Formula, Space group, Functional, V/N [Å^3/atom]
Sn2Bi2Te5, P-3m1, r²SCAN+rVV10, 34
YKI3, P6_3, r²SCAN+rVV10, 41